Calculated properties

(001) YNiIn2 surface (Cmcm, orthorhombic), 3.6 Å thick film by DFT-LDA → computed bandgap 0.00 eV
(001) CsAuSe2S surface (C2/c, monoclinic), 14.1 Å thick film by DFT-LDA → IP 5.05 eV
(11-20) KLi2AsBr6 surface (R-3, rhombohedral), 13.4 Å thick film by PET-OMAD-S (machine-learned potential) → γ_surf 0.15 J/m2
Ba2AgZn3Sn4 (P-4m2, tetragonal), neutral native Ba interstitial (Ba_i), 30-atom supercell by r²SCAN → density of electronic states g(E) within roughly 0.4 eV on either side of the Fermi level 0.306 states/eV per atom
Co2HfSi2 (I4/mmm, tetragonal), La on the Hf site (La_Hf), substitution level 1/5 by r²SCAN → substitution energy 0.99 eV
MnIr4Ga3 (I4/mmm, tetragonal), neutral C in an interstitial position (C_i), 32-atom supercell by r²SCAN → maximum host-atom displacement 0.349 Å
(001) Ba2Mg2ScBi4 surface (C2/m, monoclinic), 14.4 Å thick film by GGA-PBEsol → γ_surf 0.43 J/m2
(001) Au3Cu surface (Pmmn, orthorhombic), 9.8 Å thick film by HSE (remark: doubtful: it includes the strain energy of another functional's geometry) → γ_surf 0.90 J/m2
MgCu2Zn10 (P-1, triclinic), neutral vacant Cu site (Va_Cu), pure-element reservoirs, 26-atom supercell by r2SCAN+D3(BJ) (remark: doubtful: it includes the strain energy of another functional's geometry) → E_form 0.79 eV
PtSeTe (P21/m, monoclinic), neutral vacant Pt site (Va_Pt), 24-atom supercell by GGA-PBEsol → density of electronic states g(E) within roughly 0.4 eV on either side of the Fermi level 0.373 states/eV per atom
Mg2Zn8Se2Te3S5 (Pm) by r²SCAN → volume 23.4 A^3/atom
Hf2ZrPd9 (P4/mmm, tetragonal) by r2SCAN+SOC (remark: doubtful: the average over energy may be far from the value at the Fermi level itself, and can even change the other way) → density of electronic states g(E) within roughly 0.4 eV on either side of the Fermi level 0.531 states/eV per atom
Mo4S5Se2Te, neutral Te-on-Se antisite defect (Te_Se) (site 2 of 2) in a sheet, 36-atom supercell by SOGGA (remark: doubtful) → IP 5.22 eV
Ba2TiNbO6 (Fm-3m, cubic), neutral H in an interstitial position (H_i), 30-atom supercell by r²SCAN → density of electronic states g(E) within roughly 0.4 eV on either side of the Fermi level 0.257 states/eV per atom
In3GaPAs3 (P3m1), (11-20) surface, 6.3 Å film by HSE → IP 5.69 eV
Co3NiGe8 (C2, monoclinic), neutral native Ge interstitial (Ge_i), 36-atom supercell by DFT-LDA → density of electronic states g(E) within roughly 0.4 eV on either side of the Fermi level 0.360 states/eV per atom
(010) ordered InP0.5As0.5 surface (Pmn21, orthorhombic), 17.0 Å thick film by rev-vdW-DF2 → IP 5.00 eV
TiCo2Al2 (I4/mmm, tetragonal), Sn on the Al site (Sn_Al), substitution level 1/10 by AM05 → density of electronic states g(E) within roughly 0.4 eV on either side of the Fermi level 0.959 states/eV per atom, spin polarization near the Fermi level -30.77 %, net spin magnetic moment per cell 13.08 μB, maximum spin magnetic moment on a single atom 1.306 μB
Hg3ZrSe2Br6 (P21/c, monoclinic) by HSE → minimum nearest-neighbour distance 2.522 Å
HfPdSi (Pnma), neutral Pd interstitial, 24-atom cell, from the pure elements by SevenNet-l3i5 (machine-learned potential) → E_form 3.12 eV
(11-20) AgCl surface (R3m, rhombohedral), 4.2 Å thick film by r²SCAN → ⟨dNN⟩ 2.461 Å, extent of the slab's atomic coordinates along the surface normal 2.913 Å, minimum nearest-neighbour distance 2.441 Å
9M-BaIrO3, Au on the Ir site (Au_Ir) (site 4 of 4), substitution level 1/6 by DFT-LDA (remark: doubtful: the smearing may have much effect on the result) → net spin magnetic moment per cell 0.001 μB, maximum spin magnetic moment on a single atom 0.000 μB
LaW2Si2C (P4/mmm, tetragonal), Bi on the Si site (Bi_Si), substitution level 1/8 by HSE (remark: doubtful: it includes the strain energy of another functional's geometry) → substitution energy 2.24 eV
(11-20) SrMgPd2 surface (R-3m, rhombohedral), 4.5 Å thick film by HSE03 → work function 3.64 eV